Simulation summary

Q: What does r2SCAN meta-GGA give for La6MnZnN2 in I4/mmm (remark: doubtful: the cell and its end members may not have kept one structure)?
A: The energy of mixing from La3ZnN and La3MnN in the P4/mmm structure is 6.310 meV/atom.